Calculated properties

With r²SCAN, we obtain for an O atom (bonded to 4 In; to 3 In without the defect; 3.81 Å from the defect) at an O vacancy (charge 0; the missing O was bonded to 4 In; nearest metals In at 1.7 Å, In at 1.9 Å, In at 2.3 Å, In at 2.4 Å and Ga at 3.5 Å) in amorphous In-Ga-O with In:Ga = 2:1 (remark: such values missed their lab check; a learned potential made the glass; it may ionize in a larger cell) a ¹⁷O quadrupolar coupling constant C_Q of 3.61 MHz and an EFG tensor asymmetry of 0.51.
With r²SCAN, we obtain for an O atom (bonded to 2 In and 1 Ga; to 3 In and 1 Ga without the defect; 2.24 Å from the defect) at an O vacancy (charge +2; the missing O was bonded to 2 In and 1 Ga; nearest metals Ga at 2.2 Å, In at 2.5 Å, Ga at 2.5 Å, In at 2.9 Å and In at 3.5 Å) in amorphous In-Ga oxide (In:Ga = 1:2) (remark: such values missed their lab check; a learned potential made the glass) a ¹⁷O quadrupolar coupling constant C_Q of 4.59 MHz and an EFG tensor asymmetry of 0.29.
Calculations on an O atom (neighbours Ga at 1.86 Å (which has 4 O), Zn at 1.95 Å (3 O), Zn at 2.10 Å (4 O), Zn at 2.13 Å (4 O); 2.48 Å from the defect) at an O vacancy holding one H (charge +1; as H on metal; the missing O was bonded to 2 Ga and 1 Zn; nearest metals Zn at 1.9 Å, Ga at 2.0 Å, Ga at 2.5 Å, Ga at 3.1 Å and Ga at 3.2 Å) in amorphous Ga-Zn-O with Ga:Zn = 2:1 with r²SCAN (remark: such values missed their lab check; a learned potential made the glass) yield a ¹⁷O quadrupolar coupling constant C_Q of -2.97 MHz and an EFG tensor asymmetry of 0.61.